Calculated properties

Compound  Symmetry  System  Theory  Remark  Result
tetragonal TaRe2 (110)  No. 139  8.9 Å film  DFT-PBEsol  -  mean density of states in a window of roughly ±0.2 eV centred on E_F 0.814 states/eV per atom
tetragonal Zr4TaC5 (110)  No. 139  9.2 Å film  DFT-PBE  -  mean density of states in a window of roughly ±0.2 eV centred on E_F 0.199 states/eV per atom
Mg3Lu  -  (111) slab, about 10 Å thick, with Sc for the outermost Lu  revPBE  -  mean density of states in a window of roughly ±0.2 eV centred on E_F 0.897 states/eV per atom
tetragonal MoO2  -  -  DFT-PBE  doubtful  mean density of states in a window of roughly ±0.2 eV centred on E_F 0.304 states/eV per atom; spin polarization near E_F 67.96 %; largest atomic spin magnetic moment 1.146 Bohr magnetons
trigonal AgAuCuSn (11-20)  No. 156  4.2 Å film  DFT-PBEsol  doubtful: the k-mesh, or the interpolation on it, may be too coarse  mean density of states in a window of roughly ±0.2 eV centred on E_F 0.349 states/eV per atom
rhombohedral Ga2NAs  No. 160  -  DFT-PBE  -  mean density of states in a window of roughly ±0.2 eV centred on E_F 0.137 states/eV per atom; avg. Fermi velocity v_F 4.139 10⁵ m/s
monoclinic MoAs2 (100)  No. 12  7.9 Å film  DFT-r2SCAN  -  mean density of states in a window of roughly ±0.2 eV centred on E_F 0.615 states/eV per atom
L10 MnGa  P4/mmm  (110) surface, 7.7 Å film  DFT-PBE  -  mean density of states in a window of roughly ±0.2 eV centred on E_F 0.839 states/eV per atom; spin polarization near E_F 0.13 %; largest atomic spin magnetic moment 2.990 Bohr magnetons
trigonal AuAg2 (10-11)  No. 164  12.0 Å film  revPBE  -  mean density of states in a window of roughly ±0.2 eV centred on E_F 0.302 states/eV per atom
B2 CoFe  Pm-3m  (110) surface, 4.0 Å film  DFT-PBE  -  mean density of states in a window of roughly ±0.2 eV centred on E_F 0.738 states/eV per atom; spin polarization near E_F -58.94 %; largest atomic spin magnetic moment 2.894 Bohr magnetons
PtPdSi2  Pmn21  (010) surface, 11.1 Å film  DFT-r2SCAN  -  mean density of states in a window of roughly ±0.2 eV centred on E_F 0.279 states/eV per atom
monoclinic ScVB2  No. 11  -  r2SCAN+rVV10  -  mean density of states in a window of roughly ±0.2 eV centred on E_F 0.578 states/eV per atom
Fe3Al  Fm-3m  (110) surface, 4.1 Å film  DFT-PBE  -  mean density of states in a window of roughly ±0.2 eV centred on E_F 0.794 states/eV per atom; spin polarization near E_F -15.46 %; largest atomic spin magnetic moment 2.429 Bohr magnetons
rhombohedral Si5CGe4  No. 160  -  DFT (LDA)  -  mean density of states in a window of roughly ±0.2 eV centred on E_F 0.099 states/eV per atom
FeB-type TiSi (001)  -  9.9 Å film  DFT-PBE  -  mean density of states in a window of roughly ±0.2 eV centred on E_F 0.816 states/eV per atom
tetragonal NaScPd2 (110)  No. 123  4.6 Å film  DFT-PBE  doubtful  mean density of states in a window of roughly ±0.2 eV centred on E_F 0.647 states/eV per atom
monoclinic TaNb2N3 (010)  No. 8  7.3 Å film  DFT-r2SCAN  -  mean density of states in a window of roughly ±0.2 eV centred on E_F 0.502 states/eV per atom
Co  -  (0001) slab, about 8 Å thick  DFT-PBE  -  mean density of states in a window of roughly ±0.2 eV centred on E_F 0.766 states/eV per atom; spin polarization near E_F -60.09 %; largest atomic spin magnetic moment 1.751 Bohr magnetons
tetragonal Co2ZrSi2 (100)  No. 139  5.6 Å film  optB86b-vdW  -  mean density of states in a window of roughly ±0.2 eV centred on E_F 1.058 states/eV per atom
monoclinic AuCu4Al5 (010)  No. 8  8.2 Å film  DFT-r2SCAN  doubtful  mean density of states in a window of roughly ±0.2 eV centred on E_F 0.359 states/eV per atom
CrB-type ZrPt (001)  -  6.4 Å film  DFT-PBEsol  -  mean density of states in a window of roughly ±0.2 eV centred on E_F 0.908 states/eV per atom
rock-salt VC (001)  -  10.3 Å film  DFT-PBEsol  -  mean density of states in a window of roughly ±0.2 eV centred on E_F 0.553 states/eV per atom
tetragonal MoGeSi (110)  No. 107  11.6 Å film  revPBE  -  mean density of states in a window of roughly ±0.2 eV centred on E_F 0.544 states/eV per atom
tetragonal Mn2FeNi  No. 123  -  DFT (LDA)  -  mean density of states in a window of roughly ±0.2 eV centred on E_F 1.331 states/eV per atom; avg. Fermi velocity v_F 2.075 10⁵ m/s; spin polarization near E_F 14.92 %; largest atomic spin magnetic moment 2.422 Bohr magnetons
trigonal NiAl2  No. 164  -  DFT-PBE  -  mean density of states in a window of roughly ±0.2 eV centred on E_F 0.414 states/eV per atom
Ru (0001)  -  17.2 Å film  DFT-PBE  -  mean density of states in a window of roughly ±0.2 eV centred on E_F 1.016 states/eV per atom
hexagonal NbVN2  No. 187  -  DFT-PBEsol  -  mean density of states in a window of roughly ±0.2 eV centred on E_F 0.312 states/eV per atom; avg. Fermi velocity v_F 3.260 10⁵ m/s
211 MAX phase Nb2AlC (11-20)  -  4.6 Å film  DFT-PBEsol  -  mean density of states in a window of roughly ±0.2 eV centred on E_F 0.494 states/eV per atom
D019 NbCo3  -  -  RPBE  -  mean density of states in a window of roughly ±0.2 eV centred on E_F 0.966 states/eV per atom
tetragonal RuPb2  No. 136  -  DFT-PBE  doubtful  mean density of states in a window of roughly ±0.2 eV centred on E_F 0.351 states/eV per atom
trigonal InPN2  No. 156  2D sheet, 3 layers  PBE+D3(BJ)  -  mean density of states in a window of roughly ±0.2 eV centred on E_F 0.207 states/eV per atom
trigonal Si2CGe  No. 156  -  DFT-PBEsol  -  mean density of states in a window of roughly ±0.2 eV centred on E_F 0.192 states/eV per atom